| compound | system | method | remark | harmonic wavenumber [cm-1] |
|---|---|---|---|---|
| β-Si₃N₄(0001) functionalized with NH₂ at 6.0/nm² and NH at 6.0/nm² | band of the rock of NH2 bonded to Si (the 2nd highest in wavenumber of 3 such; one mode per cell) at the reacting site before the step N-H* + N-Hf(NH2)3* → (N)2Hf(NH2)2* + NH3 (earlier: HfCl4 binds at N-H and loses Cl as HCl, then NH3 replaces the grafted group's Cl with NH2, releasing HCl (three times)), cell covering 1.5 square nanometres | r²SCAN+rVV10 | such values missed their lab check in r2SCAN+rVV10 | 925 |